First-principles data

DFT-r2SCAN gives an arsenic-on-sulfur substitution (As(S)) in a sheet of Cu₂VS₄ (on 1 of 16 sublattice sites) a density of states within about 0.4 eV of the Fermi level of 0.350 states/eV per atom. DFT (LDA) gives the neutral copper vacancy (V(Cu)) in CaMg₆Cu₆ (space group P6/mmm, hexagonal) (39-site supercell) a density of states within about 0.4 eV of the Fermi level of 0.392 states/eV per atom. DFT-PBEsol gives the (100) surface of TiTaSi (space group P4/nmm) (10.7 Å film) a surface energy of 2.64 J/m2. HISS predicts that the (010) surface of InAl3P4 (space group Cm) (5.9 Å film) has an electron affinity of 4.17 eV. DFT-PBEsol gives the (100) surface of K₂MgGeS₄ (space group C2, monoclinic) (film thickness 7.1 Å) an electron affinity of 2.00 eV. rSCAN gives Heusler TiCo₂Al (space group Fm3̄m, cubic) a calculated band gap of 0.00 eV. DFT-PBEsol predicts that FeBi₂ (space group I4/mcm, tetragonal) has an elastic constant C13 of 61.35 GPa, an elastic constant C33 of 128.5 GPa, an elastic constant C44 of 19.29 GPa, a largest spin moment on one atom of 2.484 μB, a Poisson's ratio (Hill average) of 0.348 and a longitudinal speed of sound in a polycrystal of 3.096 km/s. vdW-DF predicts that Bi substituting for Mg in AlB2-type MgB2 (space group P6/mmm) (12.5% Bi) has a density of states within about 0.4 eV of the Fermi level of 0.219 states/eV per atom. PET-OMat-S (machine-learned potential) predicts that an aluminum-on-germanium substitution (Al(Ge)) in Zr₂TiGeO₈ (space group P2, monoclinic) (on 1 of 4 sublattice sites) has a substitution energy of -2.64 eV. DFT-PBEsol predicts that the (010) surface of Ir3Co4 (space group P-1) (10.4 Å film) has a magnetic moment of 0.82 μB/atom. r²SCAN+D3(BJ) gives an ultrathin sheet of TiP₂O₆F₂ (space group P3̄m1, trigonal) (1L nanosheet) a formation energy of -2.77 eV/atom. N12-SX predicts that antimony selenide (space group P3̄m1, trigonal) has a calculated band gap of 0.62 eV. Experimentally, Sb2Se3 (phase not stated) has a band gap of 1.2 eV (direct, approximate value).